cubic Ba3 Mg1 S4 (Pm-3m) | PET-OMAD-S (machine-learned potential) (remark: doubtful: the cell and its end members may not have kept one structure) | MgS–BaS mixing energy (Fm-3m endmembers as reference): 206.7 meV atom⁻¹